PBE0 gives Zn4InGaO7 (P63/mmc) a calculated band gap of 3.5 eV. In experiments on Zn4InGaO7 (amorphous), the optical gap is 2.85 eV (298 K, nominal target composition, film Zn content differs, Tauc plot).
DFT (LDA) predicts that NiCu (Pmmn) has a density of states within about 0.4 eV of the Fermi level of 1.327 states/eV per atom, a spin polarisation near the Fermi level of -14.40 % and a largest spin moment on one atom of 0.171 μB.
DFT (r2SCAN) gives Nb2O5 (niobium pentoxide) (C2/m) (+1.6% strain along [100], no Poisson relaxation) a mean distance to the nearest neighbour of 1.855 Å, a shortest distance from O to its first shell of neighbours of 1.814 Å and a longest distance from O to its first shell of neighbours of 1.915 Å.
PBEsol+D3(BJ) gives Zn2Al2Se5 (P-3m1) (remark: without LO-TO splitting) a top optical phonon of 473 cm-1.
PET-MAD-S 1.6 (machine-learned potential) gives Cu3AlS4 (I-42m) (uniaxial strain ∥ [001]: +2.25%) (remark: without LO-TO splitting) a top optical phonon of 427 cm-1.
DFT (r2SCAN) gives Ta2SbAsO10 (P-4) (remark: doubtful: two programs disagree under PBEsol) a hole mass (harmonic mean over directions) of 2.803 m_e.
EV93 predicts that MgAsPN4 (Cc) has a mean electronic relative permittivity of 4.244 and a long-wavelength refractive index (mean over directions) of 2.060.
DFT-PBEsol predicts that Ca2GeO4 (calcium orthogermanate) (Pbam) (in the unit cell of Ca2SnO4) has a calculated smallest direct gap of 2.418 eV.